Simulation summary

Q: What does PBEsol ΔSCF on HSE06 geometries give for an added Sb atom (bonded to 3 C at 2.14 to 2.19 Å; 0.3 Å into the 4H-SiC from the interface at the Si face (0001) of 4H-SiC) at a Si dangling bond (backed by three C) with Sb in place of the Si (charge 0; 0.3 Å into the 4H-SiC from the interface at the Si face (0001) of 4H-SiC) in a stack of SiO2 on the polar faces of 4H-SiC (remark: atoms' shifts narrowly missed their lab check; one small model of the interface)?
A: The difference of the Sb 3d binding energy from that of gaseous SbH3 (the solid's counted from the valence band maximum of 4H-SiC, and the gas's from the vacuum level) is -7.90 eV.